compound	case	experiment	theory	calculated band gap [eV]
cubic perovskite strontium titanium oxide	-1% (111) biaxial strain	unstrained SrTiO3 (cubic perovskite, Pm-3m): band gap = 3.25 eV	GW (G₀W₀@PBE)	3.4